Computed values

Sr2CuGa in R3m by PBEsol -> lowest ω_opt(Γ) (< 0 if imaginary) 72.88 cm-1